SrPtP in P-6m2 by DFT (PBEsol) => resistivity from phonons at 300 K (in the basal plane) 19.57 μΩ cm, resistivity from phonons at 300 K (along c) 255.7 μΩ cm, electron-phonon coupling constant λ 0.593, electrons' mean free path at 300 K 5.246 nm
In1 V2 in I4/mmm, -1.5% uniaxial strain along [001] by DFT (PBEsol) => resistivity from phonons at 300 K (in the basal plane) 11.64 μΩ cm, resistivity from phonons at 300 K (along c) 74.01 μΩ cm, electron-phonon coupling constant λ 0.253, electrons' mean free path at 300 K 7.505 nm
ordered Ca$_{0.5}$Sr$_{1.5}$Zn in P4mm, on the lattice of BaSr3Zn2 by DFT (PBEsol) => resistivity from phonons at 300 K (in the basal plane) 25.95 μΩ cm, resistivity from phonons at 300 K (along c) 25.67 μΩ cm, electron-phonon coupling constant λ 0.268, electrons' mean free path at 300 K 8.876 nm
Ru1 Ta2 in P$\bar{3}$m1 by DFT (PBEsol) => resistivity from phonons at 300 K (in the basal plane) 13.46 μΩ cm, resistivity from phonons at 300 K (along c) 11.86 μΩ cm, electron-phonon coupling constant λ 0.302, electrons' mean free path at 300 K 12.68 nm
Ir1 Pt1 W2 in I4/mmm by DFT (r2SCAN) => resistivity from phonons at 300 K (in the basal plane) 13.74 μΩ cm, resistivity from phonons at 300 K (along c) 26.41 μΩ cm, electron-phonon coupling constant λ 0.814, electrons' mean free path at 300 K 7.744 nm
Ba2 Cu1 N2 in I4/mmm by DFT (r2SCAN) => resistivity from phonons at 300 K (in the basal plane) 27.70 μΩ cm, resistivity from phonons at 300 K (along c) 4470 μΩ cm, electron-phonon coupling constant λ 0.272, electrons' mean free path at 300 K 5.162 nm
B2 Cu1 La1 Ru1 in I$\bar{4}$m2 by DFT (r2SCAN) => resistivity from phonons at 300 K (in the basal plane) 32.68 μΩ cm, resistivity from phonons at 300 K (along c) 19.67 μΩ cm, electron-phonon coupling constant λ 0.416, electrons' mean free path at 300 K 6.039 nm
Ba2CuAl in R3m by DFT (r2SCAN) (remark: doubtful) => resistivity from phonons at 300 K (in the basal plane) 73.37 μΩ cm, resistivity from phonons at 300 K (along c) 290.3 μΩ cm, electron-phonon coupling constant λ 0.377, electrons' mean free path at 300 K 5.007 nm
Au1 N1 Ti3 in P6$_{3}$/mmc by DFT (r2SCAN) => resistivity from phonons at 300 K (in the basal plane) 69.15 μΩ cm, resistivity from phonons at 300 K (along c) 57.64 μΩ cm, electron-phonon coupling constant λ 0.384, electrons' mean free path at 300 K 2.959 nm
Sc3Sb2Se in P-3m1, on the lattice of Y3Sb2Se by DFT (PBEsol) => resistivity from phonons at 300 K (in the basal plane) 51.38 μΩ cm, resistivity from phonons at 300 K (along c) 69.15 μΩ cm, electron-phonon coupling constant λ 0.371, electrons' mean free path at 300 K 4.564 nm
Cu3 Ni1 in P6$_{3}$/mmc, on the lattice of Cu3Al by DFT (r2SCAN) => resistivity from phonons at 300 K (in the basal plane) 5.165 μΩ cm, resistivity from phonons at 300 K (along c) 4.123 μΩ cm, electron-phonon coupling constant λ 0.129, electrons' mean free path at 300 K 20.05 nm [experiment: unstrained Cu0.75Ni0.25 (alloy, Fm-3m): resistivity = 30.6 μΩ cm (polycrystal, 293 K, annealed, nominal composition)]
Ge1 Ni1 Pd1 in P4/nmm by DFT (r2SCAN) => resistivity from phonons at 300 K (in the basal plane) 11.46 μΩ cm, resistivity from phonons at 300 K (along c) 12.29 μΩ cm, electron-phonon coupling constant λ 0.122, electrons' mean free path at 300 K 25.21 nm
ordered Hf$_{1.5}$Zr$_{0.5}$CN in P4/mmm by DFT (r2SCAN) => resistivity from phonons at 300 K (in the basal plane) 13.98 μΩ cm, resistivity from phonons at 300 K (along c) 19.12 μΩ cm, electron-phonon coupling constant λ 0.477, electrons' mean free path at 300 K 8.771 nm
Ag1 Li1 in R$\bar{3}$m by DFT (r2SCAN) => resistivity from phonons at 300 K (in the basal plane) 5.175 μΩ cm, resistivity from phonons at 300 K (along c) 8.105 μΩ cm, electron-phonon coupling constant λ 0.318, electrons' mean free path at 300 K 15.97 nm
Mg2Sc2Au2AgZn in P-4m2 by DFT (r2SCAN) => resistivity from phonons at 300 K (in the basal plane) 19.44 μΩ cm, resistivity from phonons at 300 K (along c) 20.10 μΩ cm, electron-phonon coupling constant λ 0.418, electrons' mean free path at 300 K 6.339 nm
Ba2 Cd2 Sr1 in P$\bar{3}$m1 by DFT (r2SCAN) => resistivity from phonons at 300 K (in the basal plane) 113.4 μΩ cm, resistivity from phonons at 300 K (along c) 61.04 μΩ cm, electron-phonon coupling constant λ 0.588, electrons' mean free path at 300 K 3.156 nm
Al1 C1 W2 in P6$_{3}$/mmc, on the lattice of Ti2AlC by DFT (PBEsol) => resistivity from phonons at 300 K (in the basal plane) 30.35 μΩ cm, resistivity from phonons at 300 K (along c) 59.72 μΩ cm, electron-phonon coupling constant λ 0.895, electrons' mean free path at 300 K 3.068 nm
Ti2 Zn1 Zr1 in P4mm by DFT (r2SCAN) => resistivity from phonons at 300 K (in the basal plane) 51.39 μΩ cm, resistivity from phonons at 300 K (along c) 90.89 μΩ cm, electron-phonon coupling constant λ 0.806, electrons' mean free path at 300 K 2.251 nm
ordered Cd$_{2}$PdGa$_{0.5}$Al$_{0.5}$ in P$\bar{6}$m2, on the lattice of Mg4Pd2GaAl by DFT (PBEsol) => resistivity from phonons at 300 K (in the basal plane) 6.234 μΩ cm, resistivity from phonons at 300 K (along c) 17.38 μΩ cm, electron-phonon coupling constant λ 0.259, electrons' mean free path at 300 K 17.73 nm
BaNiCuSi in P63mc by DFT (r2SCAN) => resistivity from phonons at 300 K (in the basal plane) 12.62 μΩ cm, resistivity from phonons at 300 K (along c) 226.7 μΩ cm, electron-phonon coupling constant λ 0.335, electrons' mean free path at 300 K 7.774 nm
Ge1 Ru6 Si2 in P$\bar{6}$ by DFT (r2SCAN) => resistivity from phonons at 300 K (in the basal plane) 160.0 μΩ cm, resistivity from phonons at 300 K (along c) 63.77 μΩ cm, electron-phonon coupling constant λ 0.564, electrons' mean free path at 300 K 2.277 nm
TiAs (titanium monoarsenide) in P6$_{3}$/mmc, at 7.5 GPa by DFT (PBEsol) => resistivity from phonons at 300 K (in the basal plane) 25.71 μΩ cm, resistivity from phonons at 300 K (along c) 29.30 μΩ cm, electron-phonon coupling constant λ 0.155, electrons' mean free path at 300 K 9.595 nm
Al2 B1 in R$\bar{3}$m by DFT (r2SCAN) => resistivity from phonons at 300 K (in the basal plane) 4.695 μΩ cm, resistivity from phonons at 300 K (along c) 6.429 μΩ cm, electron-phonon coupling constant λ 0.512, electrons' mean free path at 300 K 15.14 nm
Al5 Co1 Hf1 in P4/mmm by DFT (r2SCAN) => resistivity from phonons at 300 K (in the basal plane) 8.417 μΩ cm, resistivity from phonons at 300 K (along c) 17.57 μΩ cm, electron-phonon coupling constant λ 0.223, electrons' mean free path at 300 K 15.39 nm